DFT (r2SCAN) predicts that Li$_{4}$Ta$_{3}$NbO$_{12}$ (space group #146) has a shortest Nb–O bond length of 1.90 angstrom, a shortest Ta–O bond length of 1.90 angstrom and a shortest Li–O bond length of 2.03 angstrom.
HSE06 on a learned potential's paths gives O vacancy hopping in CaAl$_{2}$O$_{4}$ (calcium monoaluminate) (space group #11) (ion charge: -2, path: the easiest) a diffusion energy barrier of 1.06 eV.
r2SCAN with HSE06 band edges gives substitutional N on the O site in MgGa$_{4}$O$_{7}$ (space group #15) (frac. coords [0.2, 0.44, 0.06], Wyckoff symbol 8f) (remark: further charges may be stable) a zero-phonon line for electron capture in charge state 0 of 2.28 eV, a lattice reorganization energy λ (e⁻ capture, initial q = 0) of 1.15 eV, a mean phonon energy of the q → q − 1 electron-capture transition with q = 0 of 57 meV, a Huang–Rhys factor (lower bound) for electron capture in the 0 charge state of 20.0, a classical barrier for nonradiative electron capture in the 0 charge state of 0.28 eV and a vertical emission energy for radiative electron capture by the 0 state of 1.13 eV.
hybrid DFT (HSE06) gives the (10-1) surface of Mg2NiO3 (space group C2/m) (ending in Mg2NiO3 over Mg2NiO3, from the bulk band edges) a conduction band minimum below the vacuum level of 0.38 eV.